With HSE06 on r2SCAN geometries, we obtain for a recoiling Sb atom in AlSb [F-43m] (bonded to 4 Al, 144-atom cell at 0 K, kicked along [1 0.08 0.09], 55° from pointing at a bonded neighbour, on a line that passes 1.6 Å from the Al atom 4.9 Å ahead, one trajectory after a recoil of 14.3 eV) (remark: not checked against measurements) a stored energy E_stored of the displacement damage after structural relaxation of 7.18 eV.